DFT results

When [In(H2O)6]³⁺(aq) + C2H6O7P2²⁻(aq) ⇌ [In(C2H6O7P2)(H2O)4]⁺(aq) + 2 H2O (ligand, in any protonation state: 1-hydroxyethane-1,1-diphosphonate) is calculated with r²SCAN-D4/SMD//B3LYP-D4 with no outer waters (remark: the same calculation in ωB97M-V/SMD missed its lab check; the method's mean absolute error on like measurements is 8.8 log units), the decadic logarithm of the complexation constant at 25 °C is 21.9.